Calculated properties

| Crystal | Space group | Case | Theory | Contact hyperfine coupling to the lithium-7 nucleus [MHz] | Lithium-7 axial hyperfine parameter (A∥ − a_iso)/2 [MHz] | Quadrupole coupling constant χ(⁷Li) [MHz] | net unpaired spin inside the atomic Voronoi polyhedron [electrons] |
|---|---|---|---|---|---|---|---|
| monoclinic InGaZnO4 | P2/m | Li_Zn center, Ga and Zn ordered in rows, charge +1, spin 1, about C1 symmetry, nucleus: Li with 5 O at 1.90 to 2.30 Å, part of the defect, 1.97 Å from the atom with the most spin | r2SCAN on HSE06 geometries | -2.67 | 1.12 | -0.10 | -0.010 |